DFT results

unsupported (001) nanosheet comprising 6 cationic layers of m-HfO2 (P21/c), H2O coverage of 2 per 26 Å² on each side | r²SCAN on r²SCAN+rVV10 geometries (remark: not checked against measurements; sensitive to the arrangement of H) | magnitude of the vacuum-level step across the film: 0.01 eV